Calculated properties

formula & symmetry & method & volume-normalized absorption cross section of a small nanosphere in water (400–700 nm) [μm²/μm³] & volume-normalized absorption cross section of a small nanosphere in water (700–1350 nm) [μm²/μm³] \\
\hline
NiBaSi & Cmce, No. 64 & r2SCAN meta-GGA & 24 & 5.7 \\
BiTi₂As & P6₃/mmc, No. 194 & r2SCAN meta-GGA & 11 & 5.6 \\